Computed values

Pb3Mg2S5 [I4/mmm, no. 139] / GGA-PBEsol / calculated minimum direct energy gap: 0.501 eV